First-principles data

| Compound | Space group | Case | Theory | Result |
|---|---|---|---|---|
| Pd2Cu5 | C2/m | - | EAM (force field) | Debye temperature (elastic) 252.6 K |
| B2 RuAl | Pm-3m | Pd substituting for Ru, 1 in 16 | r2SCAN+rVV10 | DOS near E$_F$ (about ±0.4 eV) 0.681 states/eV per atom |